First-principles data

monoclinic CoNi4Ra2Si4 (C2/m, #12) by r²SCAN (remark: the magnetic order is undecided) -> magnetic moment 0.05 μB per atom
trigonal IrO6Sc2 (P321, #150) by r²SCAN -> largest atomic moment 1.14 μB, magnetisation 0.00 T, lead of parallel spins over the best other order -54 meV per magnetic atom
tetragonal DySbSc (P4/nmm, #129) by r²SCAN -> volume 25.5 Å³ per atom
triclinic Cl4GdNa (P-1, #2) by r2SCAN+rVV10 (remark: the magnetic order is undecided) -> largest atomic moment 6.94 μB, magnetisation 0.00 T, lead of parallel spins over the best other order 0.0 meV per magnetic atom
orthorhombic Mg2Te3Zn (Cmc21, #36) by HSE -> theoretical least direct gap 3.03 eV
cubic perovskite magnesium metastannate by AFQMC on cohesion (with the RPA's size correction) -> cohesive energy by AFQMC 4.35 eV per atom, share of the cohesive energy that comes from correlation 45.6 %
rhombohedral AlAsCdSe (R3m, #160) by r²SCAN -> theoretical band gap 1.61 eV
rhombohedral ordered MgTe0.25Se0.75 (R3m, #160) by r2SCAN+rVV10 -> density 3.45 g/cm³, energy above competing phases 37 meV/atom, cohesive energy 3.56 eV/atom